Simulation summary

At the r2SCAN on r2SCAN+rVV10 geometries level, an O atom (bonded to C, and to Hf of the surface) of intact adsorbed hexafluoroacetylacetone (enol) on hydroxylated monoclinic HfO2(-111) surface (2.3 terminal OH/nm², 2.3 bridging OH/nm²) (adsorbate coverage of 0.76 per nm²) (remark: at best metastable, as a reacted form is lower; a bond of the surface opens) shows a Bader charge of O (ground state) of -1.25 e, a Bader charge of O (with the core hole, counting its charge) of -0.74 e and an adsorbate's gain of Bader electrons with the core hole (which overstates the charge transfer) of 0.22.

According to r2SCAN on r2SCAN+rVV10 geometries, a surface O atom (bonded to Si, and to Hf of the adsorbate; 0.2 Å below the adsorbate-free surface's top heavy atom) beside the adsorbed product of the step O-H* + HfCl4 → O-HfCl3* + HCl on dried a-SiO2 with strained, exposed Si atoms and 1.4 free OH groups per nm² (adsorbate coverage of 0.69 per nm²) (remark: one small patch, and a learned potential made the glass; the surface is metastable, as it has a lower form; the product may have lower forms) has a Bader charge of O (ground state) of -1.41 e and a Bader charge of O (with the core hole, counting its charge) of -0.81 e.